Calculated properties

With hybrid DFT (HSE06), we obtain for a (010) slab of intermetallic AuCuSn3 in P-1 (t_film = 13.8 Å) (remark: doubtful: it includes the strain energy of another functional's geometry) a surface energy of 0.4 J/m2. Calculations on the (010) surface of HgZnS2 in Cm (5.9 Å film) with DFT (r2SCAN) yield a surface energy of 0.4 J/m2. With WC, we obtain for a (0001) slab of intermetallic Nb4W3 in R-3m (t_film = 19.4 Å) (remark: doubtful: it includes the strain energy of another functional's geometry) a surface energy of 3.5 J/m2. With DFT-PBEsol, we obtain for a (11-20) slab of CsAcS2 (cesium actinium sulfide) in R-3m (t_film = 11.1 Å) a surface energy of 0.6 J/m2. Calculations on a (11-20) slab of MgCd3STe3 in P3m1 (t_film = 11.1 Å) with optB86b-vdW (remark: doubtful: it includes the strain energy of another functional's geometry) yield a surface energy of 0.3 J/m2. With hybrid DFT (HSE06), we obtain for a (001) slab of intermetallic Pd2Cu2Sn in C2/m (t_film = 13.6 Å) (remark: doubtful: it includes the strain energy of another functional's geometry) a surface energy of 1.4 J/m2. With hybrid DFT (HSE06), we obtain for a (10-10) slab of intermetallic Au5Cu in P-62m (t_film = 8.5 Å) (remark: doubtful: it includes the strain energy of another functional's geometry) a surface energy of 1.0 J/m2. Calculations on the (100) surface of Y3AsS2 in Immm (7.9 Å film) with rev-vdW-DF2 (remark: doubtful: it includes the strain energy of another functional's geometry) yield a surface energy of 1.4 J/m2. With DFT (r2SCAN), we obtain for the (10-10) surface of Hf2Mn3Ge in P63/mmc (4.3 Å film) (remark: doubtful: the cell isn't fully relaxed) a surface energy of 2.1 J/m2. With DFT-PBEsol, we obtain for the (10-10) surface of KBiS2 in P-3m1 (7.0 Å film) a surface energy of 0.3 J/m2. Calculations on a (010) slab of Y2FeNiGe4 (yttrium iron nickel germanide) in Amm2 (t_film = 8.2 Å) with DFT-PBEsol (remark: doubtful: the cells may differ in a second way, such as a distortion that only some of them made, so their differences needn't come from the stated change) yield a surface energy of 1.4 J/m2. With hybrid DFT (HSE06), we obtain for a (110) slab of intermetallic La5AgZn4 in P4/mmm (t_film = 10.5 Å) (remark: doubtful: it includes the strain energy of another functional's geometry) a surface energy of 0.8 J/m2. Calculations on a (100) slab of intermetallic Ba8La in I4/mmm (t_film = 6.3 Å) with vdW-DF3-opt2 (remark: doubtful: it includes the strain energy of another functional's geometry) yield a surface energy of 0.5 J/m2. Calculations on the (010) surface of RhSbO4 in P21/c (9.2 Å film) with BLYP (remark: doubtful: it includes the strain energy of another functional's geometry) yield a surface energy of 0.9 J/m2. Calculations on a (010) slab of LaYFe2CGe2 in Cm (t_film = 4.0 Å) with hybrid DFT (HSE06) (remark: doubtful: it includes the strain energy of another functional's geometry) yield a surface energy of 1.8 J/m2. Calculations on a (10-10) slab of InAl2C (indium aluminum carbide) in P63/mmc (t_film = 8.1 Å) with PET-OMAD-S (machine-learned potential) yield a surface energy of 1.1 J/m2. With r2SCAN+SOC, we obtain for a (110) slab of AlBiS2 (aluminum bismuth sulfide) in P2/c (t_film = 9.6 Å) (remark: doubtful: it includes the strain energy of another functional's geometry) a surface energy of 0.5 J/m2. With MACE-MPA-0 (machine-learned potential), we obtain for a (0001) slab of intermetallic MgNi2Cu3 in R-3m (t_film = 12.5 Å) a surface energy of 1.0 J/m2. With DFT-PBEsol, we obtain for the (11-20) surface of Be2Zn3Se5 in R3m (3.8 Å film) a surface energy of 0.3 J/m2. With DFT (r2SCAN), we obtain for a (11-20) slab of NaSmSe2 (sodium samarium selenide) in R-3m (t_film = 4.2 Å) (remark: doubtful: it includes the strain energy of another functional's geometry) a surface energy of 0.6 J/m2. With DFT (r2SCAN), we obtain for a (10-10) slab of intermetallic Mg2MnPd3 in P-3m1 (t_film = 11.4 Å) (remark: not the ground state) a surface energy of 1.4 J/m2. With hybrid DFT (HSE06), we obtain for a (110) slab of intermetallic Rh4CuAl5 in P4/mmm (t_film = 8.4 Å) (remark: doubtful: it includes the strain energy of another functional's geometry) a surface energy of 1.9 J/m2. Calculations on a (100) slab of Sc2Se (scandium selenide) in Pnma (t_film = 3.6 Å) with DFT-PBEsol yield a surface energy of 1.1 J/m2. Calculations on a (10-10) slab of intermetallic SrIn5 in P6/mmm (t_film = 9.0 Å) with hybrid DFT (HSE06) (remark: doubtful: it includes the strain energy of another functional's geometry) yield a surface energy of 0.6 J/m2. Calculations on a (11-20) slab of Rb2NaAs (rubidium sodium arsenide) in P63/mmc (t_film = 10.8 Å) with DFT-PBEsol yield a surface energy of 0.3 J/m2. Calculations on a (110) slab of CsVSe3 (cesium vanadium selenide) in C2221 (t_film = 12.9 Å) with MACE-MPA-0+D3(BJ) (machine-learned potential) (remark: doubtful) yield a surface energy of 0.3 J/m2. With DFT (r2SCAN), we obtain for a (001) slab of intermetallic PtPd8 in I4/mmm (t_film = 5.8 Å) a surface energy of 1.8 J/m2. With r2SCAN+SOC, we obtain for a (10-10) slab of Ca2SnTe3 (calcium tin telluride) in P-3m1 (t_film = 11.6 Å) (remark: doubtful: it includes the strain energy of another functional's geometry) a surface energy of 0.7 J/m2. With mBEEF, we obtain for a (10-10) slab of intermetallic Y2IrGa3 in P63/mmc (t_film = 14.1 Å) (remark: doubtful: it includes the strain energy of another functional's geometry) a surface energy of 1.1 J/m2. Calculations on a (10-10) slab of intermetallic Ca2Pd in P-62m (t_film = 6.8 Å) with r2SCAN+SOC (remark: doubtful: it includes the strain energy of another functional's geometry) yield a surface energy of 0.5 J/m2. With mBEEF, we obtain for a (111) slab of Cs2TcBr6 (cesium technetium bromide) in Fm-3m (t_film = 12.1 Å) a surface energy of 0.1 J/m2. With DFT (r2SCAN), we obtain for a (010) slab of YTaN2 (yttrium tantalum nitride) in Pnma (t_film = 8.0 Å) a surface energy of 2.1 J/m2.